Q: What does r2SCAN give for ordered In0.25Al0.75N in No. 6 (at the lattice parameters of GaAl3N4)?
A: The mean distance to the nearest neighbour is 1.859 Å and the mean distance from the In site to its 4 nearest neighbours is 2.058 Å.